DFT results

Ho₂Ni₂Pb(001) slab [#65], a half layer of Ho termination above Ni₂Pb by r2SCAN => surface energy per unit area 1.45 J m⁻²
Ti₃RuO₈(101) slab [#71], a half layer of O termination above a half layer of RuO₂, a half layer of O and Ti by r2SCAN => electron work function 5.84 eV
cubic indium oxide, silicon-tin pair (Si_In–Sn_In) by r2SCAN => binding energy Eb for (Si_In-Sn_In)²⁺ formed from Si_In¹⁺ + Sn_In¹⁺ (positive means attraction) -0.35 eV
AgSbO3 [Fd-3m], neutral Ag vacancy, Ag-rich by r2SCAN (remark: Another defect let the crystal relax to a form that is 4 meV per atom lower, so the crystal is unstable at 0 K, and these numbers are for the undistorted form) => formation energy E_f 1.48 eV
AgMg₂GaS₄(110) slab [#121], AgGaS₂ termination above S, from the bulk band edges by r2SCAN => electron affinity χ 3.88 eV
wurtzite gallium nitride, migration of the molybdenum interstitial, doubly positive, unpaired electrons: 2 by HSE06 (remark: this method missed its lab check) => energy barrier for diffusion within the (0 0 1) plane 1.47 eV
Cd₂TeSe [#122], selenium-site vacancy, at the allowed chemical potentials that minimize its formation energy by r2SCAN+rVV10 with HSE06 band edges (remark: further charges may be stable) => formation energy ΔEf with the Fermi level at the center of the bandgap 1.45 eV
Zn₂MoO₄(TeO₃) [#4], nitrogen incorporated on the oxygen sublattice, Wyck. 2a, frac. coords. 0.5 0.11 0.73 by r2SCAN with HSE06 band edges => (3+/2+) triple donor level above the valence band 0.97 eV, (3+/2+) triple donor level below the conduction band 3.83 eV, (2+/1+) double donor level above the valence band 1.32 eV, (2+/1+) double donor level below the conduction band 3.47 eV, (1+/0) donor level above the valence band 1.45 eV, (1+/0) donor level below the conduction band 3.35 eV
Pd2As [Cmc21], (001) surface, ending in Pd over As and, on the other side, ending in Pd over Pd and Pd by r2SCAN => surface energy γ̄ (mean of top and bottom surfaces) 1.22 J m⁻², average isotropic surface stress (positive = tensile) 1.7 N/m
BaAg₂SnSe₄ [#23], nitrogen incorporated on the selenium sublattice by r2SCAN+rVV10 with HSE06 band edges => (0/1-) acceptor level above the valence band 0.03 eV, (0/1-) acceptor level below the conduction band 0.83 eV
Mn₀.₅Ti₀.₅B [#62], substitutionally disordered alloy by r2SCAN => cell volume per atom 9.5 Å³/atom
NiWO4 [P2/c], (010) surface, ending in 2 O over Ni, from the bulk band edges by r2SCAN+U => electron affinity χ 3.80 eV
Janus SnSeS, selenium-site vacancy by DD-RSH-CAM (remark: further charges may be stable) => (2+/1+) double donor level above the valence band 1.18 eV, (2+/1+) double donor level below the conduction band 0.69 eV, (1+/0) donor level above the valence band 1.25 eV, (1+/0) donor level below the conduction band 0.62 eV
zinc blende gallium phosphide, nitrogen-hydrogen pair (N_P–Hᵢ) by r2SCAN => (1+/0) donor level above the valence band 1.00 eV, (0/1-) acceptor level above the valence band 1.54 eV
strontium orthostannate [#64], chromium incorporated on the tin sublattice by r2SCAN with HSE06 band edges => PL FWHM (300 K, hole capture, initial charge -1) 0.62 eV
Ca3(BO3)2 [R-3c], Li on Ca's site by r2SCAN with HSE06 band edges (remark: further charges may be stable) => no. of unpaired electrons for defect charge 0 1, no. of unpaired electrons for defect charge -1 0.00